First-principles data

Within DFT (r2SCAN), hexagonal MgAu2Ga2 in P6_3/mmc, hexagonal is found to have a formation energy per atom of -0.36 eV/atom. hexagonal TaS in P-6m2, hexagonal was studied in DFT (r2SCAN), where its formation energy per atom equals -0.80 eV/atom.